First-principles data

crystal, symmetry, functional, DOS at the Fermi level [per eV per atom]
Ta3SiS6, P63/mcm, DFT-r2SCAN, 0.25